crystal  space group  system  method  remark  P 2p binding energy minus that of phosphorus substituting for germanium in charge state +1 [eV]
alpha-quartz germania  P3_121  complex formed by aluminum replacing germanium and phosphorus replacing germanium, charge 0, atom: P with 4 O at 1.50 to 1.56 Å, part of the defect  HSE06 ΔSCF on r2SCAN geometries  such values missed their lab check, which had only other elements  -0.90